Calculated properties

tetragonal GeSi$_{5}$N$_{8}$ (space group I$\bar{4}$, #82), aluminum-for-silicon substitution (AlSi) (site 2 of 2), sublattice concentration 1/20 / DFT-r2SCAN / net spin magnetic moment per cell 1 μ_B / maximum local spin moment 0.055 μ_B
rhombohedral Ga$_{3}$Al$_{2}$As$_{5}$ (gallium aluminum arsenide) (space group R3m, #160), neutral gallium-on-arsenic antisite (GaAs) (site 1 of 5), simulation box of 40 atoms / DFT (LDA) / net spin magnetic moment per cell 0.009 μ_B / maximum local spin moment 0.001 μ_B
cubic CdSc$_{2}$O$_{4}$ (cadmium scandium oxide) (space group Fd$\bar{3}$m, #227), neutral scandium-on-cadmium antisite (ScCd), simulation box of 28 atoms / PBE0 (remark: doubtful) / net spin magnetic moment per cell 0.000 μ_B / maximum local spin moment 0.000 μ_B
monoclinic SnGe$_{4}$SiN$_{8}$ (space group C2/m, #12), gallium-for-germanium substitution (GaGe) (4-fold site), sublattice concentration 1/8 / WC (remark: doubtful: the moment doesn't fit the electron count, so bands are partly filled on this k-mesh) / net spin magnetic moment per cell 0.871 μ_B / maximum local spin moment 0.045 μ_B
rhombohedral Al$_{2}$NP (space group R3m, #160), neutral nitrogen monovacancy (VN), simulation box of 28 atoms / SCAN (remark: doubtful: the moment doesn't fit the electron count, so bands are partly filled on this k-mesh) / net spin magnetic moment per cell 1.444 μ_B / maximum local spin moment 0.076 μ_B
monoclinic Ga$_{5}$AlN$_{6}$ (gallium aluminum nitride) (space group Cm, #8), neutral gallium monovacancy (VGa) (site 1 of 5), simulation box of 24 atoms / DFT (LDA) (remark: doubtful: the moment doesn't fit the electron count, so bands are partly filled on this k-mesh) / net spin magnetic moment per cell 2.726 μ_B / maximum local spin moment 0.242 μ_B
monoclinic Ga$_{5}$N$_{2}$As$_{3}$ (space group Cm, #8), neutral arsenic monovacancy (VAs) (site 1 of 2), simulation box of 30 atoms / r²SCAN0 (remark: doubtful) / net spin magnetic moment per cell 0.498 μ_B / maximum local spin moment 0.034 μ_B
α-calcium difluoride, sulfur-for-fluorine substitution (SF), sublattice concentration 1/16 / DFT-r2SCAN / net spin magnetic moment per cell 1 μ_B / maximum local spin moment 0.511 μ_B